transition-state theory on RPBE with r2SCAN+rVV10's prefactor gives a single Mo adatom on W(110) with Ru in a quarter of its top layer (remark: not checked against measurements; the added element's arrangement is assumed) a rate per path of hopping in the easiest direction (25 °C) of 0.00017 s⁻¹, a rate per path of hopping in the easiest direction (100 °C) of 0.30 s⁻¹, a rate per path of hopping in the easiest direction (250 °C) of 1500 s⁻¹ and a rate per path of hopping in the easiest direction (400 °C) of 170000 s⁻¹.
transition-state theory on r2SCAN+rVV10 gives an isolated Pd adatom on Ta(110) (remark: this method missed its lab check on barriers) a rate per path of hopping in the easiest direction (25 °C) of 2300 s⁻¹, a rate per path of hopping in the easiest direction (100 °C) of 130000 s⁻¹, a rate per path of hopping in the easiest direction (250 °C) of 1.4e+07 s⁻¹ and a rate per path of hopping in the easiest direction (400 °C) of 1.8e+08 s⁻¹.
transition-state theory on PBEsol with r2SCAN+rVV10's prefactor gives a single Mo adatom on the Cu_0.75Zr_0.25 top layer of Cu(111) (remark: not checked against measurements; the added element's arrangement is assumed; only a scale, as the barrier is under 3 kT) a rate per path of hopping in the easiest direction (25 °C) of 1.5e+11 s⁻¹, a rate per path of hopping in the easiest direction (100 °C) of 2.4e+11 s⁻¹, a rate per path of hopping in the easiest direction (250 °C) of 4.2e+11 s⁻¹ and a rate per path of hopping in the easiest direction (400 °C) of 5.7e+11 s⁻¹.
transition-state theory on RPBE with r2SCAN+rVV10's prefactor predicts that a single P adatom on Mo(110) (remark: the same calculation in r2SCAN+rVV10 missed its lab check on barriers) has a rate per path of hopping in the easiest direction (25 °C) of 0.32 s⁻¹, a rate per path of hopping in the easiest direction (100 °C) of 140 s⁻¹, a rate per path of hopping in the easiest direction (250 °C) of 140000 s⁻¹ and a rate per path of hopping in the easiest direction (400 °C) of 6.3e+06 s⁻¹.
transition-state theory on RPBE with PBEsol's prefactor gives a single Cu adatom on the Ru_0.75In_0.25 top layer of Ru(0001) (remark: not checked against measurements; the added element's arrangement is assumed) a rate per path of hopping in the easiest direction (25 °C) of 2000 s⁻¹, a rate per path of hopping in the easiest direction (100 °C) of 130000 s⁻¹, a rate per path of hopping in the easiest direction (250 °C) of 1.6e+07 s⁻¹ and a rate per path of hopping in the easiest direction (400 °C) of 2.2e+08 s⁻¹.
transition-state theory on r2SCAN+rVV10 with PBEsol's prefactor gives a single Cu adatom on two layers of pseudomorphic Ru on Rh(111) (remark: not checked against measurements; the slab's magnetism may be an artefact; the added element's arrangement is assumed; only a scale, as the barrier is under 3 kT) a rate per path of hopping in the easiest direction (250 °C) of 1.6e+11 s⁻¹ and a rate per path of hopping in the easiest direction (400 °C) of 2.7e+11 s⁻¹.
transition-state theory on HSE06//r2SCAN+rVV10 with r2SCAN+rVV10's prefactor predicts that Y_1 on monolayer MoS2 (remark: the same calculation in r2SCAN+rVV10 missed its lab check on barriers; the program warned about an electronic state) has a rate per path of hopping in the easiest direction (25 °C) of 4.4e+08 s⁻¹, a rate per path of hopping in the easiest direction (100 °C) of 2.8e+09 s⁻¹, a rate per path of hopping in the easiest direction (250 °C) of 2.4e+10 s⁻¹ and a rate per path of hopping in the easiest direction (400 °C) of 7.7e+10 s⁻¹.
transition-state theory on RPBE predicts that an isolated Ru adatom on Co(0001) (remark: the same calculation in r2SCAN+rVV10 missed its lab check on barriers) has a rate per path of hopping in the easiest direction (25 °C) of 2.1e+10 s⁻¹ and a rate per path of hopping in the easiest direction (100 °C) of 5.2e+10 s⁻¹.
transition-state theory on HSE06//r2SCAN+rVV10 with r2SCAN+rVV10's prefactor predicts that one adsorbed gold atom on a dimerized Si(100)-(2×1) surface whose dimer atoms each carry a single chlorine atom (remark: the same calculation in r2SCAN+rVV10 missed its lab check on barriers; it lies within the top layers, so is no ordinary adatom; only a scale, as the barrier is under 3 kT) has a rate per path of hopping in the easiest direction (100 °C) of 5.6e+10 s⁻¹, a rate per path of hopping in the easiest direction (250 °C) of 1.2e+11 s⁻¹ and a rate per path of hopping in the easiest direction (400 °C) of 1.7e+11 s⁻¹.
transition-state theory on RPBE with r2SCAN+rVV10's prefactor gives a lone Pt adatom on a single pseudomorphic Pt layer supported on Ir(111) (remark: not checked against measurements; the added element's arrangement is assumed) a rate per path of hopping in the easiest direction (25 °C) of 2e+08 s⁻¹, a rate per path of hopping in the easiest direction (100 °C) of 1.3e+09 s⁻¹, a rate per path of hopping in the easiest direction (250 °C) of 9.9e+09 s⁻¹ and a rate per path of hopping in the easiest direction (400 °C) of 3.1e+10 s⁻¹.
transition-state theory on PBEsol with r2SCAN+rVV10's prefactor gives an isolated F adatom on the bare AlN(10-10) surface (remark: the same calculation in r2SCAN+rVV10 missed its lab check on barriers; the saddle is unconfirmed; the prefactor is assumed, and may be tenfold off) a rate per path of hopping in the easiest direction (25 °C) of 3.7e+07 s⁻¹, a rate per path of hopping in the easiest direction (100 °C) of 5.5e+08 s⁻¹, a rate per path of hopping in the easiest direction (250 °C) of 1.2e+10 s⁻¹ and a rate per path of hopping in the easiest direction (400 °C) of 6.9e+10 s⁻¹.
transition-state theory on rev-vdW-DF2 with r2SCAN+rVV10's prefactor predicts that a lone nickel adatom on the graphene surface (remark: the same calculation in r2SCAN+rVV10 missed its lab check on barriers) has a rate per path of hopping in the easiest direction (25 °C) of 2.2e+09 s⁻¹, a rate per path of hopping in the easiest direction (100 °C) of 9.9e+09 s⁻¹, a rate per path of hopping in the easiest direction (250 °C) of 5.5e+10 s⁻¹ and a rate per path of hopping in the easiest direction (400 °C) of 1.4e+11 s⁻¹.